the reaction Ru(C6H6)* → Ru(cyclo[CCHCHCHCHCH])* + H* on Ru(10-15) by harmonic transition-state theory on r2SCAN+rVV10//rev-vdW-DF2 (remark: the same calculation in rev-vdW-DF2 missed its lab check on barriers; the barrier may be too low, as DFT didn't follow the whole path) → log10 kf(200 °C) in s⁻¹ 5.6, log10 kf(300 °C) in s⁻¹ 6.9, log10 kf(400 °C) in s⁻¹ 7.8, log10 of the reverse rate constant in s⁻¹ at 300 °C, per site at unit coverages 5.0